{"compound": "(10-10) α-quartz SiO2 bearing 7.6 vicinal OH groups per nm²", "system": "etch step (*O)3Si(OH) + HF(g) → (*O)2SiF(OH) + *OH (HF breaking the Si-O back bond, with a neighbouring group of the surface as the proton's relay), 1.31 nm² surface cell", "method": "HSE06-D3(BJ)//r2SCAN+rVV10", "remark": "not checked against measurements", "initial-state adsorption energy Ead (negative for binding) [eV]": -0.64, "product energy minus the sum of the isolated reactant energies [eV]": -0.06, "ΔE_rxn (separated reactants → product, best site found) [eV]": -0.31}